Computed values

We ran PET-OMat-S (machine-learned potential) on Zr2AuAg (Pmmm, #47) (remark: doubtful: it relaxed to a cell whose proportions differ from the given one's by over 8%) and found that its mean atomic volume is 19.9 Å³/atom. We ran r²SCAN on FrAlS2 (C2/c, #15) and found that its mean atomic volume is 32.6 Å³/atom. We ran PBEsol on Zn2InNO2 (Cmc21, #36) and found that its mean atomic volume is 13.0 Å³/atom. When Ir2CoAl4 (R-3m, #166) is calculated with r2SCAN+rVV10, the mean atomic volume is 14.2 Å³/atom.